DFT results

rutile (TiO₂), point defect Pd_{Ti}, charge 0; r2SCAN (remark: such values missed their lab check, which had only other elements); mean initial-state Ti 2p binding energy shift of 2 atoms at 3.0 Å from the defect centre, relative to the pristine crystal: -0.05 eV; mean initial-state Ti 2p binding energy shift of 2 atoms at 3.6 Å from the defect centre, relative to the pristine crystal: -0.06 eV